Cu3N [Pm-3m], temperature: 300, doping: 20 by scattering in proportion to the density of states in r2SCAN -> Seebeck coefficient at 300 K and an electron concentration of 10²⁰ cm⁻³ with a scattering rate proportional to the density of states -66 uV/K, Seebeck coefficient at 300 K and a hole concentration of 10²⁰ cm⁻³ (scattering rate proportional to the DOS) 144 uV/K
trigonal CsLiCd2Bi2 [P-3m1], temperature: 300, doping: 20 by scattering in proportion to the density of states in r2SCAN with spin-orbit coupling -> Seebeck coefficient at 300 K and an electron concentration of 10²⁰ cm⁻³ with a scattering rate proportional to the density of states -11 uV/K, Seebeck coefficient at 300 K and a hole concentration of 10²⁰ cm⁻³ (scattering rate proportional to the DOS) 61 uV/K
rhombohedral Bi2Sb2Te3 [R-3m], temperature: 300, doping: 20 by scattering in proportion to the density of states in r2SCAN with spin-orbit coupling -> Seebeck coefficient at 300 K and an electron concentration of 10²⁰ cm⁻³ with a scattering rate proportional to the density of states -50 uV/K, Seebeck coefficient at 300 K and a hole concentration of 10²⁰ cm⁻³ (scattering rate proportional to the DOS) -25 uV/K